Task: estimate the r2SCAN molecular dynamics result for a recoiling Si atom in Si₂N₂O (sinoite structure, axes c < b < a, bonded to 3 N and 1 O, 200-atom cell at 0 K, kicked along [0.15 0.22 -1], 48° from pointing at a bonded neighbour, on a line that passes 0.8 Å from the N atom 3.1 Å ahead, one trajectory after a recoil of 61.6 eV).
Answer: closest O-Si approach in the cell 1.41 Å and closest Si-Si approach in the cell 1.69 Å